Computed values

When gaseous IrH2⁻ (singlet, anion of: iridium dihydride) is calculated with r²SCAN-D4//ωB97X-D3(BJ) (remark: a ground state's spin is unsure), the E(triplet) − E(singlet) is 0.21 eV.
When BH adsorbed on Ru(0001) is calculated with optB88-vdW//rev-vdW-DF2 (remark: the same calculation in rev-vdW-DF2 missed its lab check), the E_f (vs. BH3(g), H2(g)) is -1.60 eV.
We ran transition-state theory on optB88-vdW//r²SCAN+rVV10 on the reaction O-H* + HfCl4 → O-HfCl3* + HCl at a full inhibitor layer of (dimethylamino)trimethylsilane (bound by SiMe3(NMe2) + H* → SiC3H9* + C2H7N; 0.7 per nm²) on methylated amorphous SiO2 with 2.8 Si-CH3/nm² and 1.4 OH/nm² (model of SiOCH) (1.45 nm² slab cell, gas phase at 10 Pa) (remark: not checked against measurements; one patch of a glass that a learned potential made; the slab may have a lower form; with estimated vibrations) and found that its Arrhenius activation energy referenced to the adsorbed state at 250 °C is 0.57 eV, its log10 of the rate constant from the adsorbed state in s⁻¹ at 250 °C is 7.2, its log10(k_−1/s⁻¹) for the reverse step at 250 °C is 8.9, its Arrhenius desorption energy E_des of the gaseous product, T = 250 °C is 0.30 eV, its decadic logarithm of the rate constant for release of the gaseous product from the surface in s⁻¹ at 250 °C is 11.1 and its log10 of the fraction of impinging molecules that react at 250 °C is -4.4.
When an O atom (bonded to 1 In, 1 Ga and 1 Zn; 2.68 Å from the defect) at an O vacancy holding one H (charge -1; as H on metal; the missing O was bonded to 1 In, 1 Ga and 2 Zn; nearest metals Ga at 1.9 Å, Zn at 2.0 Å, In at 2.2 Å, Zn at 2.7 Å and Ga at 3.5 Å) in amorphous InGaZnO4 of low density (5.53 g/cm³) is calculated with HSE06 on r²SCAN geometries (remark: such values missed their lab check; a learned potential made the glass; it may ionize in a larger cell; metals trap two of the electrons, and in HSE06 such forms are almost never as stable as charge +1), the electric quadrupole coupling constant C_Q of the O-17 nucleus is 5.92 MHz.
We ran LAK on r²SCAN geometries on an In atom (bonded to 6 O at 2.07 to 2.44 Å) in amorphous In-Ga-Zn oxide (In:Ga:Zn = 2:2:1) (defect-free, quenched sample 2) (remark: such values missed their lab check, which had only other elements; a learned potential made the glass) and found that its C_Q(¹¹⁵In) is 226 MHz.
We ran PBEsol on r²SCAN+rVV10 geometries on a substrate-free Hf0.5Zr0.5O2 film 4 cation layers thick, cut parallel to the (001) plane of the monoclinic P21/c crystal (Hf and Zr on alternate atomic planes, top and bottom surfaces each with 2 × (2 F in place of one O) per 27 Å² cell) (remark: not checked against measurements) and found that its surface energy per unit area (mean of both faces, relative to the crystal and free HF and H2O at 0 K) is -0.91 J m-2, its ΔE vs. bulk m-phase (P21/c) and free HF and H2O at 0 K is -378.2 meV per cation, its energy of the parent bulk crystal relative to the bulk monoclinic (P21/c) phase is 0.1 meV per cation, its energy of the exchange reaction between the bare film and HF, evolving H2O, per O replaced by 2 F (negative if exothermic) is -2.082 eV and its magnitude of the vacuum-level step across the film is 0.05 eV.
When (Y, W) co-doped TiO2 in the α-PbO2 structure (2 Y and 1 W on Ti sites per 8 f.u.) (stress-free P1 structure, lowest-energy arrangement identified) is calculated with HSE06 on r²SCAN+rVV10 geometries (remark: not checked against measurements; the α-PbO2-type cell is partly reconstructed; the α-PbO2-type cell's phonons weren't tested), the calculated energy band gap is 4.30 eV.
We ran harmonic transition-state theory on r²SCAN+rVV10//rev-vdW-DF2 on the reaction of adsorbed Al(C2H5) with adsorbed H to form adsorbed Al and adsorbed C2H6 on Al-terminated Al3Ta(110) (remark: the same calculation in rev-vdW-DF2 missed its lab check on barriers) and found that its lg(k_rev/s⁻¹) at 300 °C, site-normalised, unit coverages is -4.7.